* ordered In0.5Sc0.5N (Cm): DFT-PBEsol calculated E_g (direct) 1.760 eV
* pyrite-type NiAs2: DFT (LDA) electronic DOS in a window of about ±0.4 eV centered on the Fermi energy 0.260 states/eV per atom, total energy with respect to the C2/c structure -140.9 meV/atom
* CdSn3S4 (R-3m), uniaxially strained by -1.5% along [0001]: DFT-PBE energy difference ΔE with respect to the unstrained lattice 0.980 meV/atom, longitudinal stress in uniaxial tension (+) or compression (−) -0.818 GPa
* ordered Si0.5Sn0.5 (P3m1), (0001) in-plane biaxial strain of +3%: GFN1-xTB (tight binding) average volume per atom 28.1 A^3/atom